## In4 Mg1 Se8 Sn1 [R3m, No. 160], neutral selenium-site vacancy (V_{Se}) (next to 3 In and 1 Sn), simulation box of 28 atoms
DFT-HSE06 results
remark: doubtful: the average over energy may be far from the value at the Fermi level itself, and can even change the other way
density of states within about 0.4 eV of the Fermi level: 0.051 states/eV per atom